PBEsol on r2SCAN geometries run on tungsten disilicide (I4/mmm), Ti diffusing interstitially (remark: not checked against measurements; may not be converged with the cell's size) finished: solution energy at the highest saddle (against bulk Ti) = 7.57 eV
optB86b-vdW on r2SCAN geometries run on Ta (Im-3m), Mn migration by the interstitial mechanism (remark: not checked against measurements; a lower path may be missing) finished: solution energy at the highest saddle (against bulk Mn) = 3.25 eV
optB86b-vdW on r2SCAN geometries run on titanium (P63/mmc), Co diffusing interstitially (remark: not checked against measurements; a lower path may be missing) finished: solution energy at the highest saddle (against bulk Co) = 1.01 eV
RPBE on r2SCAN geometries run on molybdenum disilicide (I4/mmm), Ti diffusing interstitially (remark: not checked against measurements; may not be converged with the cell's size) finished: solution energy at the highest saddle (against bulk Ti) = 6.66 eV